| formula | symmetry | functional | width of hyperbolic range [eV] | mean interband ε2 from 800 to 2500 nm |
|---|---|---|---|---|
| BaMg8Zn4 | I4/mmm, tetragonal | r²SCAN | 0.00 | 66 |
| Sr2Rh3AgSn4 | P-4m2, tetragonal | r²SCAN | 0.00 | 36 |
| Ca2PtCu3Ge4 | P-4m2, tetragonal | r²SCAN | 0.00 | 34 |
| HoCuAl | P-62m, hexagonal | r²SCAN | 0.00 | 32 |
| ZrIrZn11 | C2/m | r²SCAN | 0.00 | 50 |
| Th6Cd7 | Pbam, orthorhombic | r²SCAN | 0.00 | 75 |
| ScZr2Rh | I4/mmm, tetragonal | r²SCAN | 0.00 | 41 |
| Sr2Pt6GeSi | C2/m, monoclinic | r²SCAN | 0.00 | 31 |
| AgTiTe3 | P21/m, monoclinic | r²SCAN+rVV10 | 0.00 | 22 |
| BaSrMg6 | Amm2 | r²SCAN | 0.00 | 40 |
| Y2Ir4CuGa3 | P-4m2, tetragonal | r²SCAN | 0.00 | 37 |
| Ca3Ni4In2 | C2/m | r²SCAN | 0.00 | 24 |